DFT results

## PbS (I4/mmm)
mBJ results
calculated energy band gap: 1.11 eV
expt.: PbS (Fm-3m): band gap 0.41 eV (direct)